Computed values

- LaO24Y15 (space group C2): r²SCAN+SOC r2SCAN+SOC band gap 4.51 eV